Q: What does DFT-HSE06 give for the H–Sc complex (Hᵢ–Sc_{Hf}) in ordered Hf₀.₅Zr₀.₅O₂ in #7 (polar orthorhombic phase, Hf and Zr in alternate (001) planes, charge +1, spin 1/2, about C1 symmetry, nucleus: Hf with 7 O at 2.02 to 2.26 Å, 2.26 Å from the atom with the most spin) (remark: the isotropic part lacks core polarization)?
A: The isotropic hyperfine coupling constant of ¹⁷⁷Hf is -14.9 MHz and the ¹⁷⁷Hf dipolar HFC A_dip (A∥ = A_iso + 2A_dip) is -0.60 MHz.

Q: What does DD-PBE0 on HSE06 geometries give for Lu on Hf's site in monoclinic HfO2 in P21/c (charge +1, spin 1, about C1 symmetry, nucleus: Hf with 7 O at 2.05 to 2.19 Å, 3.84 Å from the atom with the most spin) (remark: a lower, rearranged state exists; the isotropic part lacks core polarization)?
A: The isotropic hyperfine coupling constant of ¹⁷⁷Hf is -9.98 MHz and the ¹⁷⁷Hf dipolar HFC A_dip (A∥ = A_iso + 2A_dip) is 0.36 MHz.

Q: What does r²SCAN on HSE06 geometries give for the P–La complex (P_{Si}–La_{Hf}) in HfSiO₄ in #141 (charge +1, spin 1/2, about C2v symmetry, nucleus: Hf with 8 O at 2.08 to 2.34 Å, 2.15 Å from the atom with the most spin, mean of 2 alike) (remark: not a gapped ground state in this method; the isotropic part lacks core polarization)?
A: The isotropic hyperfine coupling constant of ¹⁷⁷Hf is -8.30 MHz and the ¹⁷⁷Hf dipolar HFC A_dip (A∥ = A_iso + 2A_dip) is 1.65 MHz.